Simulation summary

Formula  Symmetry  Case  Functional  Remark  Result
reaction Mo((CH3)3CN)2(N(CH3)2)2* → Mo((CH3)3CN)(N(CH3)2)2* + (CH3)3CN* on Mo(321) precovered with 1.8 (CH3)3CN per nm²  -  periodic surface cell of 1.67 square nanometres  harmonic transition-state theory on r2SCAN+rVV10//rev-vdW-DF2  the same calculation in rev-vdW-DF2 missed its lab check on clean surfaces' barriers; it may split as it lands; may be too fast, as any rise to the separated fragments isn't counted  log10 of the forward rate constant in s⁻¹ at 200 °C 5.7; log10 of the forward rate constant in s⁻¹ at 300 °C 6.8; log10 of the forward rate constant in s⁻¹ at 400 °C 7.5
an O vacancy with added H near the interface of Al2O3 on In-terminated InP(001)  -  0.1 Å into the amorphous Al2O3 from interface 1, the upper cation-terminated (001) face of InP against Al2O3  TASK  one site in one model; includes a wider rearrangement of the stack; the same calculation in HSE06 missed its lab check  trap energy ET − EV for the +1/0 transition, with respect to the InP valence band 1.22 eV; trap energy ET − EV for the 0/-1 transition, with respect to the InP valence band 1.77 eV
one strontium atom on an unsupported 1H-MoSe₂ monolayer with two neighbouring columns of selenium removed  -  -  RPBE on r2SCAN+rVV10 geometries  not checked against measurements; leaving the opening costs more  out-of-plane migration barrier through the layer from the landing site 1.19 eV
baddeleyite (ZrO₂)  -  complex formed by a niobium substitutional on zirconium and the fluorine interstitial (Nb_Zr–Fᵢ), charge +1, spin 1/2, about C1 symmetry, nucleus: Zr with 7 O at 2.07 to 2.26 Å, 2.2 Å from the atom with the most spin  PBEsol on HSE06 geometries  a lower, rearranged state exists; the isotropic part is numerically unsure by about 3 MHz; the isotropic part lacks core polarization  a_iso(⁹¹Zr) 8.10 MHz
beta-Ga2O3  C2/m  C on O's site next to a vacancy of O, on the O site with 3 Ga neighbours at a mean 1.91 Å and the O site with 4 Ga neighbours at a mean 2.01 Å, net spin 1 μB at charge +1 and 0 μB at charge 0, in a metastable form at charge +1  r2SCAN  one charge is never the lowest (negative U); such barriers missed their lab check, and real ones can be far lower  classical electron-capture energy barrier from the crossing of the configuration-coordinate curves, initial charge +1 0.01 eV; nonradiative electron capture barrier in the Marcus approximation, charge state +1 before capture 0.02 eV
Mg_Ga close to the interface of the a-SiO₂/a-InGaZnO₄ heterostructure, model no. 2  -  within non-crystalline InGaZnO₄, 3.9 Å from interface no. 1  r2SCAN  one site in one model; a metastable level in HSE06; involves a charge at which the stack's own anions bond to each other; the same calculation in HSE06 missed its lab check  +1/0 CTL referenced to the VBM of amorphous InGaZnO₄ 0.55 eV
GaSb-I  -  chromium substitutional on gallium (CrGa), global-minimum configuration found for each charge state  HSE06  not checked against measurements  Ω_rel at q = 0 2.6 Å^3; lowest (most negative or least positive) strain derivative of the formation energy among defect orientations, (001) biaxial tension, q = 0 -43 meV/%; maximum dE_f/dε over defect orientations for biaxial tensile strain in the (001) plane, charge state 0 6 meV/%; rate of change of the formation energy with uniaxial-stress tensile strain along [110], q = 0, lowest value over orientations -56 meV/%; rate of change of the formation energy with uniaxial-stress tensile strain along [110], q = 0, highest value over orientations 15 meV/%
outward diffusion of F at the Co/Si-terminated CoSi2(110) surface  -  1.2 F atoms/nm², from its most stable site up to 2.15 Å deep to that on the surface  BEEF-vdW on rescaled rev-vdW-DF2 geometries  not checked against measurements  overall electronic energy barrier (w/o ZPVE) 0.20 eV
hexagonal ZnO (P63mc) with Pb substituting for 2.78% of the Zn atoms (1.2×10²¹ cm⁻³)  -  periodically doped with neutral impurities, r2SCAN cell parameters from before doping, excluding SOC  r2SCAN  not checked against measurements; the conduction band edge is ill-defined  shift with doping of the lowest-lying state of the split conduction band minimum (CBM) -0.989 eV; fraction of conduction-band-edge spectral weight in the lowest of the split levels 40 %; E(2nd-lowest split CBM level, doped) − E_CBM(undoped) 0.560 eV; spectral weight (split conduction band edge, 2nd-lowest level) 56 %
bixbyite In₂O₃  Ia3̄  complex formed by a zinc substitutional on indium and the fluorine interstitial (Zn_In–Fᵢ), charge -1, spin 1/2, on the In site with 6 O at a mean 2.18 Å, about C1 symmetry, nucleus: In with 6 O at 2.13 to 2.27 Å, 2.27 Å from the atom with the most spin  DD-PBE0 on HSE06 geometries  the isotropic part lacks core polarization  isotropic hyperfine coupling constant a_iso for ¹¹⁵In -69.8 MHz; ¹¹⁵In dipolar hyperfine coupling T (A∥ = A_iso + 2T) -2.33 MHz
zircon-type ZrSiO₄  -  complex formed by a fluorine substitutional on oxygen and a lanthanum substitutional on zirconium (FO–LaZr), charge +1, spin 1/2, about C1 symmetry, nucleus: O with 1 Si at 1.66 Å and 2 Zr at 2.21 to 2.30 Å, 2.26 Å from the atom with the most spin  DD-PBE0 on HSE06 geometries  the defect's images may have set the spin's place  Fermi contact hyperfine coupling a_iso of ¹⁷O -54.4 MHz; ¹⁷O anisotropic hfi parameter (A∥ − a)/2 -58.0 MHz; Voronoi atomic spin population ρ 0.348 electrons
amorphous In-Ga-Zn-O (In:Ga:Zn = 4:2:3)  -  O atom (of those within 4 Å) whose 1s level changes most at an O vacancy holding one H (charge -1; with two electrons trapped on metals)  LAK ΔSCF on r2SCAN geometries  not checked against measurements; a learned potential made the glass; most sites may ionize in a larger cell; some sites include a lasting rearrangement of the glass; most sites are probably less stable than at charge +1  O 1s binding energy shift scatter (1σ, 23 sites) 0.54 eV
rutile SnO₂  -  rhodium substitutional on tin (RhSn), global-minimum configuration found for each charge state  HSE06  not checked against measurements  minimum principal component of the elastic dipole tensor, charge state -1, Fermi level at the valence band maximum (positive for expansion) -3.5 eV; intermediate principal double-force moment of the defect (elastic dipole, positive = expansive), charge -1, Fermi level at the top of the valence band -3.1 eV; most positive principal value of the elastic dipole tensor for charge state -1, Fermi level pinned at the VBM (positive for an expansive defect) -1.9 eV
parallel bilayer of CdI2-type ZnBr2 on ZrS2 sliding from AbC AbC to AbC BcA stacking  -  site letters run upward, cations lowercase and anions uppercase, layers constrained to equal in-plane lattice constants  LDA  not checked against measurements  cell parameter a 3.625 Å; change in the electrostatic potential offset (upper vacuum plateau minus lower) -64.1 mV; switchable 2D sheet polarization (half the size of the change in dipole per area normal to the plane) 0.284 pC/m; barrier for layer sliding away from the AbC AbC registry 20.16 meV per unit cell; areal sliding energy barrier out of AbC AbC stacking 1.771 meV/Å^2; barrier to interlayer sliding from the AbC BcA stacking order 3.78 meV per unit cell
wurtzite AlN  -  complex formed by a zirconium substitutional on aluminum and an aluminum monovacancy (ZrAl–VAl), charge 0, spin 1, about Cs symmetry, nucleus: Al with 4 N at 1.87 to 1.89 Å, 1.87 Å from the atom with the most spin, mean of 2 alike, the lower in isotropic coupling's size of 2 such  PBEsol on HSE06 geometries  -  Voronoi atomic spin population ρ 0.002 electrons
gaseous TeCl(NEt2)  -  name: chloro(diethylamido)tellurium  CCSD(T)//ωB97X-D3(BJ)  not checked against measurements  vertical ionization potential 8.13 eV; VEA 0.17 eV; EA (adiabatic) 1.46 eV; vertical detachment energy (VDE) of the anion 2.75 eV
the aqueous cleavage of the Si-Si bond of SiH-Si at a corner of a ten-atom cage cut from silicon and capped with H, as on a (111) face (a cluster model of silicon) by HF2⁻ with NH4⁺  -  3 further explicit waters, etchant at 1 mol/L, its parts already together, associative path  r2SCAN-D4/SMD//B3LYP-D4  this method missed its lab check  free energy of the pre-reaction complex with respect to the isolated reactants at 25 °C 31.4 kJ/mol; relative Gibbs free energy of TS1 (Si-F bond forming and 2 H transfers, 25 °C, separated reactants set to zero) 74.7 kJ/mol; G(first intermediate, adduct) − G(separated reactants) at 25 °C 71.3 kJ/mol; G_rel of intermediate 2 after bond scission and attachment of a new group to the center (25 °C, reference: separated reactants) 109.8 kJ/mol; Gibbs free energy of TS3 (2 H transfers) relative to the separated reactants at 25 °C 112.2 kJ/mol; relative free energy of the product complex (PC) at 25 °C, with the sum of the isolated reactants set to zero -24.0 kJ/mol
Ta at the fcc Ir Σ9 (114)[11̄0] symmetric tilt GB  -  solute swapped for an Ir atom 0.9 Å from the plane of the boundary, one per 1.25 nm² of boundary area  r2SCAN  this method missed its lab check  impurity segregation energy with respect to the substitutional position in bulk Ir (negative = attractive) -0.58 eV
amorphous In-Ga-Zn-O (In:Ga:Zn = 10:1:1)  -  In atom (neighbours O at 2.05, 2.09, 2.11, 2.16 and 2.24 Å; nearest metal In at 3.13 Å; 3.68 Å from the defect) at an O vacancy (charge +2; the missing O was bonded to 3 In and 1 Ga; nearest metals Ga at 2.0 Å, In at 2.3 Å, In at 2.4 Å, In at 2.9 Å and In at 3.5 Å)  HSE06 on r2SCAN geometries  such values missed their lab check, which had only other elements; a learned potential made the glass; includes a lasting rearrangement of the glass  ¹¹⁵In nuclear quadrupole coupling constant (C_Q) 284 MHz; quadrupole asymmetry parameter η 0.65
rutile GeO₂ (P42/mnm) doped with Sb on 6.25% of the Ge sites (2.2×10²¹ cm⁻³)  -  periodically doped with neutral impurities, r2SCAN cell parameters from before doping, excluding SOC  LAK on r2SCAN geometries  not checked against measurements  electron Fermi energy referenced to the conduction band edge 1.471 eV
MgZnSe2  P-4m2  Pd on Mg's site, an ordered alloy  r2SCAN+rVV10  this charge state isn't settled  minimum Pd–Se interatomic distance in charge state +1 2.51 Å; magnitude of the Pd displacement from its lattice site for defect charge +1 0.01 Å
dangling bond on a Ge atom back-bonded to three Ge atoms, with F added, near the interface between GeO₂ and Ge(001)  -  0.8 Å from interface 1 on the Ge side  r2SCAN  one site in one model; shallow levels aren't counted; a lower structure may be missing  stable charge state throughout the Ge band gap 0.00 e
bare monoclinic HfO2(-111)  -  ligand transfer O* + SiF4 → O-SiF3* + F*, which hands F to a top Hf atom (originally bonded to 6 O), 1.31 nm² cell  r2SCAN+rVV10  the saddle covers only a later part of the step  interatomic F-Hf distance in the activated complex (bond made by the reaction) 2.00 Å; interatomic Si-O distance in the activated complex (bond made by the reaction) 1.60 Å; r(Si-F) at the TS, bond broken 2.28 Å; lower bound on ν‡, the imaginary frequency at the saddle point 130 cm-1
α-cristobalite SiO₂(101) slab bearing 4.9 single silanols (≡Si-OH) per square nanometer of surface  -  band of the symmetric C-H stretch of CH2 bonded to C and O (the lower in wavenumber of 2 such; one mode per cell) at the reacting site after the step O-HfCl3* + glycol → O-HfCl2(OCH2CH2OH)* + HCl (earlier: HfCl4 binds at O-H and loses Cl as HCl), slab model with a cell area of 1.6 nm²  rev-vdW-DF2  not checked against measurements; the product may have lower forms  IR intensity per cell with the field normal to the surface 0.0 km/mol